Relaxed structures from a DFT study of a Si dangling bond (backed by three N) near the interface of Si3N4 on the polar faces of Al0.25Ga0.75N

They can include metastable forms and reference structures, such as a clean host or a free molecule. Learned potentials proposed many of the starting structures, and made any amorphous part.

A reaction's end (Al20ClGa55H22N146Si50), relaxed in r2SCAN:
294
Lattice="11.4786 0 0 -0.4415 11.4701 0 -0.3003 -0.2072 23.7841" pbc="T T T"
H 7.325 10.26 0.024
N 10.203 1.201 0.474
N 0.059 6.633 0.525
N 9.189 4.406 0.677
N 6.995 1.979 0.783
N 3.84 2.706 0.835
N 0.762 3.521 0.832
N 6.111 5.016 0.78
N 10.575 9.684 0.83
N 4.311 11.066 0.765
N 1.642 0.417 0.947
N 8.325 7.373 0.932
N 2.125 8.909 0.897
N 5.298 8.046 1.006
N 7.487 10.417 1.009
N 3.11 5.776 1.14
Ga 8.75 2.495 1.244
Ga 10.161 7.857 1.335
Al 9.262 10.972 1.319
Ga 6.548 0.267 1.411
Ga 3.37 0.883 1.436
Al 0.41 1.68 1.352
Ga 5.69 3.174 1.421
Ga 10.968 4.872 1.397
Ga 1.792 7.05 1.403
Al 0.842 10.198 1.445
Ga 2.578 4.053 1.5
Ga 7.861 5.573 1.458
Al 4.793 6.264 1.508
Ga 3.918 9.327 1.522
Ga 7.032 8.637 1.598
N 9.237 10.938 3.236
N 0.363 1.754 3.27
N 8.798 2.513 3.252
N 10.977 4.844 3.311
N 10.115 7.842 3.296
N 0.865 10.085 3.346
N 6.537 0.201 3.364
N 3.502 0.946 3.384
N 5.67 3.317 3.369
N 2.578 4.022 3.44
N 7.841 5.544 3.377
N 4.86 6.328 3.413
N 1.733 7.121 3.395
N 3.908 9.319 3.444
N 6.975 8.618 3.494
Ga 1.692 0.451 3.929
Ga 10.107 1.241 3.945
Ga 7.008 2.006 3.934
Al 3.052 5.82 3.892
Ga 10.553 9.649 3.941
Ga 3.913 2.739 4.008
Ga 0.805 3.51 3.982
Ga 9.216 4.282 3.955
Al 6.107 5.05 3.995
Ga -0.026 6.607 4.003
Ga 8.352 7.338 3.995
Al 5.234 8.08 4.035
Al 2.143 8.86 4.012
Ga 7.469 10.442 3.985
Ga 4.356 11.141 4.042
N 3.006 5.84 5.84
N 1.7 0.462 5.899
N 10.105 1.226 5.896
N 6.997 1.953 5.904
N 3.906 2.744 5.944
N 0.777 3.541 5.932
N 9.261 4.296 5.904
N 6.119 5.035 5.874
N 8.347 7.355 5.927
N 5.2 8.13 5.91
N 2.17 8.854 5.91
N 10.541 9.65 5.889
N 7.43 10.459 5.933
N -0.026 6.554 5.95
N 4.377 11.13 5.992
Al 6.554 0.213 6.54
Ga 8.769 2.496 6.516
Ga 5.679 3.253 6.542
Ga 2.577 4.052 6.52
Al 10.988 4.8 6.53
Ga 7.884 5.553 6.506
Ga 4.777 6.314 6.515
Al 1.731 7.09 6.489
Ga 10.123 7.872 6.541
Ga 6.986 8.643 6.51
Al 3.9 9.365 6.53
Ga 9.219 10.917 6.55
Ga 3.46 0.961 6.573
Ga 0.391 1.736 6.568
Ga 0.838 10.146 6.555
N 6.54 0.215 8.44
N 10.995 4.789 8.423
N 7.832 5.551 8.438
N 1.731 7.094 8.379
N 3.925 9.33 8.417
N 3.425 1 8.532
N 0.421 1.698 8.535
N 8.762 2.5 8.456
N 5.636 3.281 8.497
N 2.615 4.005 8.483
N 4.831 6.313 8.475
N 10.112 7.911 8.479
N 6.951 8.625 8.451
N 0.85 10.193 8.526
N 9.217 10.915 8.498
Ga 9.203 4.309 9.031
Al 6.11 5.031 9.049
Ga -0.033 6.601 9.026
Ga 8.32 7.359 9.014
Al 5.225 8.088 9.025
Ga 10.092 1.235 9.114
Ga 6.985 1.997 9.096
Al 3.901 2.756 9.104
Ga 0.846 3.516 9.134
Ga 3.024 5.813 9.087
Ga 2.157 8.855 9.111
Ga 7.433 10.407 9.085
Ga 4.312 11.133 9.067
Al 1.722 0.453 9.175
Ga 10.564 9.694 9.193
N 6.128 5.001 10.941
N -0.017 6.641 10.946
N 8.343 7.381 10.92
N 5.209 8.087 10.911
N 3.903 2.765 11.002
N 9.194 4.312 10.951
N 2.963 5.841 11.033
N 7.432 10.411 11.043
N 4.261 11.049 11.005
N 1.691 0.456 11.1
N 10.07 1.295 11.056
N 7.04 1.98 11.064
N 0.817 3.494 11.132
N 2.178 8.805 11.077
N 10.559 9.757 11.208
Ga 10.966 4.866 11.523
Ga 4.782 6.273 11.548
Ga 6.465 0.166 11.583
Al 8.786 2.578 11.577
Ga 5.671 3.232 11.628
Ga 7.859 5.621 11.576
Ga 10.098 7.902 11.593
Ga 6.981 8.597 11.554
Al 3.927 9.267 11.601
Ga 3.481 0.971 11.711
Al 0.353 1.707 11.656
Al 1.668 7.07 11.671
Ga 2.601 4.059 11.777
Ga 9.13 11.025 11.757
Ga 0.943 10.117 11.865
H 0.227 1.506 13.232
H 3.753 1.138 13.293
N 6.085 0.003 13.409
N 8.936 2.947 13.381
N 10.784 5.204 13.446
N 4.998 6.112 13.444
N 6.97 8.284 13.438
N 8.066 5.773 13.49
N 1.384 7.155 13.54
N 9.983 7.822 13.483
N 4.05 8.696 13.546
N 2.941 4.28 13.649
N 5.567 3.146 13.717
N 9.013 0 13.796
N 1.567 9.837 13.804
H 6.538 3.394 13.942
H -0.026 4.538 13.867
Si 9.138 4.569 13.926
H 4.254 9.63 13.941
Si 8.386 7.418 13.992
Si 5.481 7.621 14.03
Si -0.225 6.845 14.103
Si 4.545 4.659 14.2
H 0.43 2.651 14.28
Si 2.373 8.348 14.302
Si 5.582 1.34 14.425
H 9.311 10.976 14.351
Si 6.946 11.188 14.472
Si 8.825 1.724 14.558
N 0.538 3.387 14.992
N 7.243 1.387 15.129
Si 2.16 3.897 15.109
Si 0.883 10.61 15.095
N 1.515 0.81 15.368
N 10.657 10.656 15.516
N 9.186 4.321 15.594
N 3.359 2.737 15.692
N 5.681 7.657 15.741
N 8.453 7.863 15.695
N 4.646 0.463 15.756
N 10.079 1.837 15.763
N 6.576 10.179 15.771
N 4.697 4.836 15.93
N -0.404 6.792 15.851
Si 10.601 3.458 16.014
N 2.794 8.051 15.989
Si -0.111 0.814 16.125
Si 3.013 1.178 16.133
H 9.03 5.116 16.2
N 1.932 5.25 16.24
Si 7.027 8.594 16.277
Si 9.787 7.587 16.734
Si 4.359 7.931 16.726
N 1.268 10.024 16.733
Si 4.533 3.342 16.819
Si 5.258 10.865 16.76
H 6.419 2.063 16.893
Si 3.427 5.384 17.04
Si 0.475 5.754 16.985
Si -0.382 10.202 17.136
Si 2.497 9.169 17.427
N 4.234 9.578 17.367
N 11.055 4.212 17.453
N 5.7 2.37 17.555
H 6.774 6.049 17.687
N -0.155 0.32 17.849
N 2.598 1.351 17.784
N 10.273 8.926 17.773
N 9.363 6.437 17.923
N 4.042 6.7 17.918
N 6.856 0.126 18.007
N 3.495 3.994 18.039
N 7.091 8.776 17.989
H 2.043 0.612 18.189
N 0.549 6.77 18.403
H 8.752 2.13 18.459
Si 7.898 5.991 18.634
Si 7.371 10.368 18.715
Si 2.659 2.733 18.788
Si 10.044 3.888 18.889
Si 5.921 1.282 18.98
N 9.628 2.208 18.971
N 8.333 4.427 19.174
Si 10.53 6.518 19.207
N 2.087 8.849 19.16
Si 10.357 0.691 19.268
N 8.97 10.683 19.352
Si 6.497 8.134 19.543
Si 10.09 9.303 19.476
Si 4.249 6.287 19.626
Si 1.564 7.265 19.735
N 4.978 -0.03 19.778
N 1.26 3.028 19.793
N 10.899 4.985 19.915
N 3.76 2.322 20.018
N 5.401 4.92 20.02
N 2.5 5.824 19.991
N 7.474 6.859 20.095
N 9.861 7.782 20.149
N 4.884 7.945 20.054
N 6.371 2.485 20.205
N 6.638 9.763 20.154
N 2.12 0.333 20.34
Si 7.104 4.034 20.278
Si 1.1 4.657 20.426
N -0.042 9.891 20.427
Si 1.7 10.08 20.395
Si 4.872 3.383 20.601
Si 4.781 9.762 20.616
Si 3.76 0.731 20.65
Si 1.118 1.611 20.892
H -0.401 10.701 20.95
N 10.98 0.94 20.991
Si 8.673 7.377 21.314
H 0.12 8.23 21.314
N 0.653 7.363 21.353
N 3.139 9.962 21.46
Si 7.25 10.099 21.759
N 8.365 0.285 22.016
N 7.383 4.253 22.025
N 0.776 4.838 22.157
N 9.536 6.031 22.21
N 8.184 8.745 22.175
N 5.522 10.149 22.237
N 4.078 0.951 22.329
N 4.53 3.657 22.279
H 7.567 0.824 22.374
Si 9.811 1.256 22.369
N 1.677 2.306 22.381
N 10.13 3.036 22.378
H 5.712 6.084 22.391
H 4.482 6.526 22.437
Cl 3.312 7.137 22.445
Si -0.171 6.246 22.477
Si 8.984 4.395 22.683
Si 5.844 4.658 22.827
Si 4.051 10.834 22.794
Si 3.427 2.415 22.895
Si 0.388 3.36 22.89
H 10.241 9.461 23.59
H 7.953 7.336 23.707
H 1.888 8.71 23.662
H 5.024 7.941 23.776

A reaction's end (Al20ClGa55H22N146Si50), relaxed in r2SCAN:
294
Lattice="11.4786 0 0 -0.4415 11.4701 0 -0.3003 -0.2072 23.7841" pbc="T T T"
H 5.303 8.151 0.006
H 7.316 10.269 0.013
N 10.197 1.204 0.462
N 0.047 6.631 0.538
N 9.163 4.418 0.674
N 6.986 1.985 0.781
N 3.825 2.7 0.833
N 0.74 3.519 0.828
N 6.09 5.03 0.769
N 10.576 9.681 0.83
N 4.312 11.066 0.77
N 1.642 0.415 0.946
N 2.139 8.895 0.857
N 8.347 7.387 0.994
N 5.276 8.08 1.023
N 7.487 10.422 0.998
N 3.086 5.792 1.058
Ga 8.741 2.497 1.236
Al 0.405 1.676 1.346
Al 9.263 10.971 1.311
Ga 6.545 0.269 1.406
Ga 3.367 0.877 1.444
Ga 5.678 3.171 1.418
Ga 10.95 4.875 1.396
Ga 1.782 7.052 1.397
Ga 10.179 7.864 1.374
Al 0.848 10.188 1.417
Ga 2.565 4.072 1.474
Ga 7.842 5.579 1.463
Al 4.763 6.286 1.472
Ga 3.905 9.344 1.539
Ga 7.023 8.652 1.603
N 8.793 2.516 3.246
N 9.234 10.94 3.233
N 0.36 1.754 3.265
N 10.966 4.847 3.309
N 10.12 7.846 3.324
N 0.866 10.08 3.329
N 6.534 0.204 3.362
N 3.498 0.95 3.387
N 5.661 3.322 3.362
N 2.572 4.038 3.419
N 7.827 5.547 3.381
N 4.837 6.33 3.393
N 1.732 7.121 3.391
N 6.967 8.622 3.498
N 3.896 9.327 3.455
Ga 1.687 0.447 3.922
Ga 10.102 1.244 3.94
Ga 7.002 2.01 3.93
Al 3.044 5.825 3.907
Ga 10.555 9.657 3.943
Ga 3.902 2.748 3.999
Ga 0.801 3.513 3.972
Ga 9.206 4.285 3.954
Al 6.09 5.057 3.988
Ga -0.026 6.605 4.011
Ga 8.346 7.342 3.997
Al 5.224 8.08 4.029
Al 2.136 8.861 4.015
Ga 7.466 10.447 3.985
Ga 4.353 11.148 4.046
N 3 5.842 5.844
N 1.696 0.462 5.894
N 10.1 1.229 5.893
N 6.991 1.957 5.9
N 3.898 2.748 5.936
N 0.774 3.542 5.924
N 9.255 4.298 5.902
N 6.111 5.04 5.868
N 8.342 7.357 5.929
N 5.194 8.13 5.906
N 2.163 8.854 5.912
N 10.539 9.655 5.891
N 7.427 10.462 5.933
N -0.028 6.554 5.956
N 4.374 11.133 5.994
Al 6.551 0.216 6.54
Ga 8.764 2.498 6.514
Ga 5.672 3.257 6.538
Ga 2.571 4.053 6.522
Al 10.984 4.799 6.529
Ga 7.877 5.555 6.504
Ga 4.773 6.317 6.519
Al 1.726 7.092 6.495
Ga 10.12 7.875 6.541
Ga 6.981 8.645 6.509
Al 3.896 9.367 6.529
Ga 9.215 10.92 6.55
Ga 3.455 0.964 6.569
Ga 0.387 1.737 6.562
Ga 0.834 10.148 6.559
N 6.538 0.217 8.44
N 10.993 4.788 8.422
N 7.828 5.552 8.436
N 1.729 7.095 8.383
N 3.923 9.33 8.416
N 3.422 1.001 8.529
N 0.419 1.699 8.531
N 8.759 2.501 8.454
N 5.633 3.283 8.493
N 2.612 4.005 8.483
N 4.828 6.314 8.477
N 10.11 7.912 8.479
N 6.947 8.626 8.451
N 0.849 10.193 8.528
N 9.215 10.916 8.498
Ga 9.2 4.31 9.031
Ga -0.036 6.601 9.027
Ga 8.317 7.36 9.014
Al 5.223 8.09 9.028
Ga 10.089 1.236 9.113
Ga 6.982 1.999 9.094
Al 3.899 2.757 9.103
Ga 0.843 3.516 9.134
Al 6.108 5.032 9.05
Ga 3.022 5.813 9.089
Ga 2.156 8.856 9.114
Ga 7.43 10.408 9.085
Ga 4.309 11.134 9.066
Al 1.719 0.454 9.175
Ga 10.561 9.695 9.194
N 6.127 5.002 10.941
N -0.017 6.641 10.947
N 8.342 7.381 10.921
N 5.209 8.087 10.913
N 3.902 2.765 11.001
N 9.193 4.312 10.95
N 2.964 5.84 11.034
N 7.431 10.411 11.044
N 4.26 11.049 11.004
N 1.688 0.456 11.1
N 10.068 1.296 11.054
N 7.039 1.982 11.062
N 0.817 3.494 11.131
N 2.179 8.805 11.078
N 10.558 9.757 11.209
Ga 10.965 4.866 11.524
Ga 6.464 0.167 11.581
Al 8.785 2.579 11.577
Ga 5.669 3.231 11.629
Ga 7.859 5.62 11.578
Ga 4.782 6.272 11.552
Ga 10.098 7.901 11.595
Ga 6.981 8.596 11.558
Al 3.927 9.268 11.605
Ga 3.478 0.97 11.71
Al 0.35 1.707 11.656
Al 1.669 7.069 11.671
Ga 2.602 4.057 11.778
Ga 9.129 11.026 11.757
Ga 0.943 10.115 11.867
H 0.218 1.509 13.231
H 3.743 1.135 13.29
N 6.085 0.007 13.407
N 8.937 2.947 13.381
N 10.787 5.201 13.448
N 5 6.11 13.448
N 6.974 8.281 13.442
N 8.069 5.771 13.492
N 1.39 7.149 13.54
N 9.989 7.819 13.485
N 2.945 4.276 13.649
N 4.053 8.693 13.551
N 5.569 3.146 13.716
N 9.015 -0.001 13.794
N 1.57 9.829 13.805
H 6.541 3.394 13.939
H -0.023 4.535 13.868
Si 9.141 4.567 13.929
H 4.256 9.627 13.948
Si 8.392 7.416 13.994
Si 5.484 7.617 14.036
Si -0.219 6.841 14.105
Si 4.547 4.656 14.203
H 0.429 2.649 14.283
Si 2.378 8.341 14.307
H 9.312 10.974 14.349
Si 5.587 1.342 14.428
Si 6.948 11.189 14.469
Si 8.827 1.724 14.558
N 0.54 3.384 14.995
N 7.246 1.388 15.129
Si 2.163 3.893 15.108
Si 0.886 10.603 15.094
N 1.516 0.805 15.355
N 10.66 10.651 15.518
N 9.192 4.321 15.598
N 3.361 2.732 15.692
N 5.685 7.653 15.747
N 8.462 7.862 15.697
N 4.647 0.461 15.753
N 10.083 1.836 15.761
N 6.575 10.179 15.764
N 4.7 4.831 15.934
N -0.392 6.792 15.854
Si 10.605 3.456 16.019
N 2.797 8.04 15.995
Si -0.107 0.812 16.118
Si 3.013 1.172 16.125
H 9.037 5.117 16.203
N 1.939 5.248 16.233
Si 7.033 8.596 16.27
Si 9.8 7.59 16.735
Si 4.363 7.922 16.737
N 1.275 10.023 16.734
Si 4.53 3.339 16.823
Si 5.258 10.862 16.756
H 6.419 2.066 16.91
Si 3.43 5.383 17.043
Si 0.489 5.751 16.986
Si -0.376 10.204 17.138
Si 2.499 9.164 17.432
N 4.234 9.575 17.362
N 11.064 4.209 17.459
N 5.692 2.366 17.567
H 6.795 6.059 17.697
N -0.147 0.324 17.846
N 2.583 1.34 17.772
N 10.29 8.923 17.779
N 9.388 6.433 17.921
N 4.044 6.69 17.933
N 6.847 0.125 18.005
N 3.481 3.99 18.038
N 7.104 8.788 17.976
H 2.021 0.604 18.173
N 0.585 6.754 18.413
H 8.727 2.143 18.503
Si 7.921 6.009 18.643
Si 7.379 10.376 18.706
Si 2.662 2.719 18.776
Si 10.05 3.891 18.896
Si 5.912 1.271 18.989
N 9.63 2.212 18.965
N 8.345 4.445 19.201
Si 10.559 6.507 19.202
N 2.092 8.843 19.166
Si 10.357 0.694 19.26
N 8.979 10.684 19.338
Si 6.509 8.154 19.522
Si 10.107 9.302 19.485
Si 4.266 6.28 19.658
N 4.977 -0.071 19.794
N 1.296 3.018 19.816
Si 1.587 7.262 19.761
N 10.922 4.978 19.921
N 3.808 2.274 19.956
N 5.414 4.865 19.972
N 4.892 7.966 20.014
N 2.53 5.841 20.06
N 7.501 6.9 20.085
N 9.913 7.769 20.147
N 6.648 9.775 20.147
N 6.415 2.464 20.216
Si 7.077 4.06 20.265
N 2.13 0.306 20.352
Si 1.121 4.652 20.446
N -0.035 9.887 20.446
Si 1.711 10.049 20.42
Si 3.764 0.715 20.637
Si 4.898 3.328 20.583
Si 4.79 9.731 20.622
Si 1.118 1.587 20.896
N 10.975 0.946 20.986
H -0.393 10.694 20.969
Si 8.71 7.425 21.306
N 0.708 7.366 21.404
H 0.172 8.234 21.366
N 3.141 9.848 21.505
Si 7.281 10.145 21.736
N 8.342 0.34 21.982
N 7.281 4.371 22.034
N 8.318 8.867 22.116
N 0.772 4.829 22.17
N 9.532 6.053 22.214
N 5.54 10.13 22.239
N 4.034 0.887 22.325
H 7.531 0.896 22.272
N 4.531 3.512 22.257
Si 9.791 1.277 22.355
N 1.647 2.281 22.392
N 10.078 3.057 22.368
Cl 4.505 6.346 22.371
Si -0.163 6.246 22.491
H 7.008 6.526 22.519
H 6.858 7.253 22.542
Si 8.931 4.432 22.686
Si 5.691 4.637 22.831
Si 4.047 10.785 22.797
Si 3.394 2.35 22.899
Si 0.358 3.354 22.886
H 1.923 8.668 23.62
H 10.205 9.436 23.589
H 8.028 7.308 23.77

A reaction's end (Al20ClGa55H22N146Si50), relaxed in r2SCAN:
294
Lattice="11.4786 0 0 -0.4415 11.4701 0 -0.3003 -0.2072 23.7841" pbc="T T T"
H 7.34 10.269 0.026
N 10.211 1.196 0.473
N 0.064 6.633 0.522
N 9.195 4.406 0.676
N 7.003 1.976 0.784
N 3.851 2.696 0.832
N 0.764 3.513 0.832
N 6.106 5.019 0.774
N 10.584 9.683 0.832
N 4.331 11.075 0.788
N 1.653 0.42 0.943
N 8.332 7.37 0.932
N 2.136 8.913 0.899
N 5.311 8.06 1.012
N 7.499 10.421 1.011
Ga 8.754 2.5 1.249
Ga 10.164 7.856 1.34
Al 9.273 10.969 1.327
Ga 6.572 0.273 1.441
Al 0.414 1.674 1.359
Ga 5.703 3.187 1.414
Ga 10.972 4.872 1.402
N 3.089 5.769 1.391
Ga 1.778 7.071 1.415
Al 0.853 10.199 1.441
Ga 3.375 0.883 1.456
Ga 2.57 4.011 1.522
Ga 7.856 5.572 1.455
Al 4.807 6.282 1.49
Ga 3.93 9.315 1.529
Ga 7.036 8.637 1.593
N 9.244 10.937 3.241
N 0.363 1.746 3.273
N 8.805 2.511 3.255
N 10.985 4.841 3.313
N 10.115 7.843 3.298
N 0.871 10.092 3.344
N 6.548 0.201 3.381
N 3.51 0.937 3.394
N 5.677 3.314 3.368
N 7.853 5.54 3.376
N 4.9 6.337 3.412
N 1.709 7.147 3.407
N 2.574 3.975 3.456
N 6.985 8.623 3.493
N 3.913 9.318 3.451
Al 3.06 5.816 3.762
Ga 1.696 0.45 3.938
Ga 7.013 2.011 3.943
Ga 10.561 9.647 3.942
Ga 10.11 1.237 3.951
Ga 3.925 2.729 4.02
Ga 0.804 3.5 3.995
Ga 9.223 4.282 3.957
Al 6.116 5.051 3.995
Ga -0.028 6.608 4.011
Ga 8.353 7.337 3.995
Al 5.245 8.078 4.036
Al 2.145 8.866 4.019
Ga 7.48 10.438 3.994
Ga 4.363 11.134 4.051
N 3.009 5.838 5.796
N 1.705 0.463 5.907
N 10.11 1.225 5.902
N 7.003 1.953 5.911
N 0.777 3.538 5.941
N 9.265 4.295 5.907
N 6.127 5.031 5.875
N 8.351 7.355 5.928
N 5.206 8.132 5.912
N 2.175 8.858 5.915
N 10.547 9.65 5.892
N 7.437 10.458 5.94
N 3.915 2.74 5.954
N -0.027 6.552 5.956
N 4.383 11.13 6
Al 6.56 0.212 6.544
Ga 8.775 2.496 6.52
Ga 5.685 3.254 6.547
Ga 2.585 4.065 6.501
Al 10.991 4.799 6.535
Ga 7.887 5.553 6.507
Ga 4.769 6.31 6.493
Al 1.743 7.082 6.469
Ga 10.127 7.871 6.543
Ga 6.99 8.64 6.512
Al 3.905 9.364 6.532
Ga 3.465 0.961 6.579
Ga 0.396 1.736 6.574
Ga 0.843 10.145 6.56
Ga 9.225 10.915 6.554
N 6.544 0.216 8.446
N 10.998 4.789 8.428
N 7.836 5.552 8.44
N 1.736 7.092 8.37
N 3.929 9.33 8.421
N 3.429 1 8.539
N 0.426 1.697 8.543
N 8.766 2.5 8.461
N 5.641 3.281 8.502
N 2.619 4.007 8.476
N 4.832 6.313 8.466
N 10.116 7.912 8.482
N 6.954 8.625 8.455
N 0.854 10.193 8.533
N 9.221 10.915 8.503
Ga 9.206 4.31 9.033
Al 6.111 5.035 9.045
Ga -0.026 6.603 9.022
Ga 8.323 7.359 9.015
Al 5.228 8.085 9.022
Ga 10.095 1.235 9.117
Ga 6.988 1.998 9.098
Al 3.903 2.76 9.101
Ga 0.853 3.518 9.13
Ga 3.029 5.813 9.081
Ga 2.16 8.851 9.107
Ga 7.436 10.406 9.085
Ga 4.315 11.133 9.069
Al 1.726 0.453 9.18
Ga 10.568 9.694 9.194
N 6.129 5.005 10.94
N -0.015 6.644 10.946
N 8.344 7.384 10.923
N 5.211 8.088 10.911
N 3.904 2.769 11.005
N 9.195 4.313 10.954
N 2.966 5.843 11.032
N 7.435 10.411 11.046
N 4.263 11.05 11.008
N 1.696 0.459 11.11
N 10.072 1.297 11.061
N 7.041 1.982 11.069
N 0.82 3.497 11.133
N 2.18 8.805 11.077
N 10.562 9.759 11.211
Ga 10.968 4.868 11.519
Ga 4.783 6.275 11.548
Ga 6.468 0.166 11.582
Al 8.787 2.579 11.578
Ga 5.673 3.237 11.627
Ga 7.86 5.622 11.573
Ga 10.1 7.903 11.592
Ga 6.981 8.597 11.555
Al 3.928 9.267 11.599
Ga 3.488 0.975 11.707
Al 0.354 1.712 11.658
Al 1.67 7.071 11.67
Ga 2.602 4.063 11.778
Ga 9.132 11.026 11.756
Ga 0.946 10.117 11.864
H 0.226 1.519 13.237
H 3.789 1.153 13.297
N 6.082 -0.002 13.409
N 8.935 2.949 13.382
N 10.783 5.204 13.444
N 4.998 6.116 13.447
N 6.968 8.287 13.443
N 8.064 5.774 13.489
N 1.384 7.155 13.543
N 9.982 7.823 13.484
N 4.049 8.696 13.551
N 5.564 3.155 13.72
N 2.938 4.287 13.654
N 9.008 0.004 13.8
N 1.571 9.837 13.809
H 6.535 3.401 13.947
H -0.026 4.54 13.864
Si 9.136 4.57 13.925
H 4.252 9.632 13.94
Si 8.384 7.419 13.989
Si 5.479 7.624 14.035
Si -0.227 6.845 14.101
Si 4.542 4.667 14.204
H 0.432 2.659 14.281
Si 2.375 8.345 14.306
Si 5.567 1.341 14.411
H 9.307 10.98 14.352
Si 6.942 11.193 14.473
Si 8.817 1.727 14.559
N 0.539 3.39 14.999
N 7.233 1.392 15.127
Si 2.159 3.907 15.115
Si 0.884 10.609 15.096
N 1.516 0.81 15.373
N 10.656 10.66 15.512
N 9.183 4.323 15.593
N 3.357 2.741 15.695
N 5.677 7.66 15.749
N 8.448 7.862 15.694
N 4.637 0.462 15.753
N 10.075 1.839 15.765
N -0.409 6.789 15.849
N 6.572 10.184 15.775
N 4.69 4.849 15.938
Si 10.598 3.46 16.013
N 2.797 8.045 15.998
Si -0.113 0.817 16.119
Si 3.013 1.182 16.134
H 9.026 5.116 16.2
N 1.933 5.256 16.251
Si 7.025 8.597 16.274
Si 9.78 7.58 16.73
Si 4.362 7.926 16.746
N 1.261 10.018 16.736
Si 4.526 3.354 16.818
Si 5.245 10.865 16.751
H 6.396 2.053 16.883
Si 0.471 5.756 16.985
Si 3.426 5.4 17.062
Si -0.39 10.202 17.129
Si 2.494 9.164 17.423
N 4.228 9.582 17.373
N 11.053 4.212 17.454
N 5.685 2.367 17.552
H 6.765 6.048 17.687
N -0.149 0.322 17.847
N 2.594 1.346 17.791
N 10.258 8.928 17.761
N 9.354 6.433 17.923
N 6.83 0.127 18.013
N 3.488 3.997 18.04
N 4.043 6.71 17.956
N 7.092 8.786 17.987
H 1.979 0.633 18.156
N 0.535 6.779 18.398
H 8.75 2.129 18.465
Si 7.888 5.984 18.635
Si 7.37 10.38 18.702
Si 2.643 2.743 18.775
Si 10.041 3.889 18.887
Si 5.913 1.294 18.974
N 9.628 2.208 18.974
N 8.329 4.421 19.173
Si 10.521 6.516 19.208
N 2.083 8.843 19.167
Si 10.36 0.695 19.264
N 8.963 10.694 19.337
Si 6.505 8.14 19.538
Si 10.061 9.3 19.455
Si 4.238 6.312 19.7
Si 1.546 7.251 19.739
N 4.952 -0.054 19.803
N 1.256 3.011 19.799
N 10.899 4.981 19.913
N 3.764 2.349 19.998
N 5.402 4.933 20.03
N 2.479 5.814 19.982
N 7.466 6.861 20.092
N 9.842 7.785 20.139
N 4.887 7.997 20.056
N 6.359 2.482 20.201
N 6.654 9.78 20.152
Si 7.119 4.021 20.296
N 2.155 0.302 20.376
Si 1.096 4.651 20.433
N -0.072 9.902 20.397
Si 1.647 10.061 20.366
Si 3.77 0.797 20.625
Si 4.873 3.409 20.608
Si 4.849 9.786 20.588
Si 1.123 1.595 20.904
H -0.431 10.709 20.93
N 10.988 0.928 20.991
N 0.626 7.362 21.328
Si 8.668 7.372 21.316
H 0.06 8.204 21.278
N 3.087 9.803 21.558
Si 7.274 10.109 21.762
H 3.13 8.795 21.869
N 8.371 0.292 22.017
N 7.394 4.227 22.024
N 0.775 4.832 22.161
N 9.539 6.031 22.207
N 8.196 8.754 22.168
N 5.521 10.166 22.222
N 4.067 0.923 22.308
N 4.538 3.645 22.281
H 7.576 0.831 22.383
Si 9.82 1.256 22.382
N 1.686 2.3 22.381
N 10.14 3.03 22.378
H 5.764 6.128 22.38
Si -0.164 6.246 22.48
Cl 3.397 6.974 22.538
Si 8.983 4.388 22.683
Si 5.831 4.733 22.803
Si 4.094 10.855 22.845
Si 3.438 2.413 22.898
Si 0.392 3.354 22.893
H 10.247 9.459 23.592
H 7.952 7.319 23.708
H 1.925 8.626 23.668
H 4.968 7.851 23.771
